{"compound": "Al4O2(BO4)(BO3)", "space_group": "Cmc21", "system": "temperature: 300, bands: hse06, carriers: holes, doping: 19", "method": "strained cells' stresses (r²SCAN)", "longitudinal elastic modulus (AMSET input) [GPa]": 334}
{"compound": "YBiBr6", "space_group": "P312", "system": "temperature: 300, bands: hse06, carriers: holes, doping: 19", "method": "strained cells' stresses (r²SCAN)", "longitudinal elastic modulus (AMSET input) [GPa]": 11}
{"compound": "La2InAlH12", "space_group": "R-3", "system": "temperature: 300, bands: hse06, carriers: holes, doping: 19", "method": "strained cells' stresses (r²SCAN)", "longitudinal elastic modulus (AMSET input) [GPa]": 111}
{"compound": "SnICl", "space_group": "Pnma", "system": "temperature: 300, bands: hse06, carriers: holes, doping: 19", "method": "strained cells' stresses (r²SCAN+rVV10)", "longitudinal elastic modulus (AMSET input) [GPa]": 31}